First-principles data

DFT (r2SCAN) run on hexagonal CdAuCe (P-62m) finished: interband ε2 (0.5 eV) = 72, interband ε2 (0.75 eV) = 39, interband ε2 (1 eV) = 28, interband ε2 (1.25 eV) = 22, interband ε2 (1.5 eV) = 27, interband ε2 (2 eV) = 16
DFT (r2SCAN) run on orthorhombic OsScB2 (Pnma) finished: interband ε2 (0.5 eV) = 46, interband ε2 (0.75 eV) = 30, interband ε2 (1 eV) = 19, interband ε2 (1.25 eV) = 17, interband ε2 (1.5 eV) = 25, interband ε2 (2 eV) = 24
DFT (r2SCAN) run on Ca2NbIr4Ge3 (P-4m2) finished: interband ε2 (0.5 eV) = 27, interband ε2 (0.75 eV) = 31, interband ε2 (1 eV) = 17, interband ε2 (1.25 eV) = 19, interband ε2 (1.5 eV) = 20, interband ε2 (2 eV) = 17
DFT (r2SCAN) run on MgGaAl (P-6m2) finished: interband ε2 (0.5 eV) = 59, interband ε2 (0.75 eV) = 108, interband ε2 (1 eV) = 50, interband ε2 (1.25 eV) = 34, interband ε2 (1.5 eV) = 35, interband ε2 (2 eV) = 32
DFT (r2SCAN) run on rhombohedral EuCeN2 (R-3m) finished: interband ε2 (0.5 eV) = 19, interband ε2 (0.75 eV) = 12, interband ε2 (1 eV) = 8.1, interband ε2 (1.25 eV) = 6.4, interband ε2 (1.5 eV) = 3.7, interband ε2 (2 eV) = 6.4
DFT (r2SCAN) run on Mg3Ir4Ge4 (Immm) finished: interband ε2 (3 eV) = 14, interband ε2 (5 eV) = 11
DFT (r2SCAN) run on Pd8AsP2 (C2/m) finished: interband ε2 (0.5 eV) = 60, interband ε2 (0.75 eV) = 39, interband ε2 (1 eV) = 32, interband ε2 (1.25 eV) = 25, interband ε2 (1.5 eV) = 25, interband ε2 (2 eV) = 19
DFT (r2SCAN) run on tetragonal GaPd2Sc3 (P4/mmm) finished: interband ε2 (0.5 eV) = 44, interband ε2 (0.75 eV) = 44, interband ε2 (1 eV) = 26, interband ε2 (1.25 eV) = 17, interband ε2 (1.5 eV) = 17, interband ε2 (2 eV) = 11
DFT (r2SCAN) run on NbZnAl2 (P4/mmm) finished: interband ε2 (3 eV) = 14, interband ε2 (5 eV) = 14
DFT (r2SCAN) run on tetragonal Al2Ga2Sr (I4/mmm) finished: interband ε2 (3 eV) = 24, interband ε2 (5 eV) = 4.3
DFT (r2SCAN) run on MoPt2Ge2Si (Pmc21) finished: interband ε2 (0.5 eV) = 17, interband ε2 (0.75 eV) = 13, interband ε2 (1 eV) = 11, interband ε2 (1.25 eV) = 14, interband ε2 (1.5 eV) = 17, interband ε2 (2 eV) = 19
DFT (r2SCAN) run on Sc2ZrCo (Cmcm) finished: interband ε2 (0.5 eV) = 58, interband ε2 (0.75 eV) = 44, interband ε2 (1 eV) = 35, interband ε2 (1.25 eV) = 28, interband ε2 (1.5 eV) = 25, interband ε2 (2 eV) = 21
DFT (r2SCAN) run on monoclinic AgMg11Y (C2/m) finished: interband ε2 (0.5 eV) = 116, interband ε2 (0.75 eV) = 68, interband ε2 (1 eV) = 45, interband ε2 (1.25 eV) = 38, interband ε2 (1.5 eV) = 34, interband ε2 (2 eV) = 23
DFT (r2SCAN) run on triclinic ZrMg5 (P-1) finished: interband ε2 (3 eV) = 13, interband ε2 (5 eV) = 2.6
DFT (r2SCAN) run on orthorhombic CuPt2La2 (Immm) finished: interband ε2 (3 eV) = 12, interband ε2 (5 eV) = 9.6
DFT (r2SCAN) run on YTa2Al4 (I4/mmm) finished: interband ε2 (3 eV) = 13, interband ε2 (5 eV) = 12
DFT (r2SCAN) run on hexagonal Hf3C2As (P63/mmc) finished: interband ε2 (3 eV) = 11, interband ε2 (5 eV) = 9.0
DFT (r2SCAN) run on rhombohedral ZrPb4Sb3O13 (R3m) finished: interband ε2 (0.5 eV) = 0.16, interband ε2 (0.75 eV) = 0.00, interband ε2 (1 eV) = 0.01, interband ε2 (1.25 eV) = 0.34, interband ε2 (1.5 eV) = 0.64, interband ε2 (2 eV) = 0.57
DFT (r2SCAN) run on tetragonal Mg4Y3Ca (P4/mmm) finished: interband ε2 (0.5 eV) = 59, interband ε2 (0.75 eV) = 29, interband ε2 (1 eV) = 18, interband ε2 (1.25 eV) = 16, interband ε2 (1.5 eV) = 17, interband ε2 (2 eV) = 14
DFT (r2SCAN) run on orthorhombic GaNiEr (Pnma) finished: interband ε2 (0.5 eV) = 84, interband ε2 (0.75 eV) = 61, interband ε2 (1 eV) = 35, interband ε2 (1.25 eV) = 24, interband ε2 (1.5 eV) = 20, interband ε2 (2 eV) = 18
DFT (r2SCAN) run on tetragonal AuPt2Cr (P4/mmm) finished: interband ε2 (0.5 eV) = 66, interband ε2 (0.75 eV) = 46, interband ε2 (1 eV) = 27, interband ε2 (1.25 eV) = 23, interband ε2 (1.5 eV) = 20, interband ε2 (2 eV) = 33
DFT (r2SCAN) run on orthorhombic Ga2Cu3Sr (Cmcm) finished: interband ε2 (3 eV) = 11, interband ε2 (5 eV) = 5.3
DFT (r2SCAN) run on Ti4TaB6 (Cmmm) finished: interband ε2 (3 eV) = 16, interband ε2 (5 eV) = 8.9
DFT (r2SCAN) run on tetragonal AuPtNi2 (P4/mmm) finished: interband ε2 (3 eV) = 12, interband ε2 (5 eV) = 5.3
DFT (r2SCAN) run on hexagonal Zr3C2Bi (P63/mmc) finished: interband ε2 (3 eV) = 13, interband ε2 (5 eV) = 10
DFT (r2SCAN) run on cubic Be5Ir (F-43m) finished: interband ε2 (0.5 eV) = 25, interband ε2 (0.75 eV) = 36, interband ε2 (1 eV) = 16, interband ε2 (1.25 eV) = 5.1, interband ε2 (1.5 eV) = 4.1, interband ε2 (2 eV) = 1.7
DFT (r2SCAN) run on tetragonal SnPd2LaAs (P4/nmm) finished: interband ε2 (3 eV) = 8.8, interband ε2 (5 eV) = 7.3
DFT (r2SCAN) run on YRhBC (P4/nmm) finished: interband ε2 (0.5 eV) = 26, interband ε2 (0.75 eV) = 24, interband ε2 (1 eV) = 23, interband ε2 (1.25 eV) = 21, interband ε2 (1.5 eV) = 17, interband ε2 (2 eV) = 12
DFT (r2SCAN) run on tetragonal SnAuV2 (I4/mmm) finished: interband ε2 (0.5 eV) = 15, interband ε2 (0.75 eV) = 23, interband ε2 (1 eV) = 20, interband ε2 (1.25 eV) = 16, interband ε2 (1.5 eV) = 15, interband ε2 (2 eV) = 24
r²SCAN+rVV10 run on orthorhombic RhLa4Se3 (Cmmm) finished: interband ε2 (0.5 eV) = 33, interband ε2 (0.75 eV) = 19, interband ε2 (1 eV) = 9.9, interband ε2 (1.25 eV) = 6.4, interband ε2 (1.5 eV) = 7.1, interband ε2 (2 eV) = 6.2
DFT (r2SCAN) run on hexagonal Ti6BBi2 (P-62m) finished: interband ε2 (3 eV) = 16, interband ε2 (5 eV) = 11
r²SCAN+rVV10 run on Sn4BiSb3 (Pm-3m) finished: interband ε2 (3 eV) = 4.3, interband ε2 (5 eV) = 1.8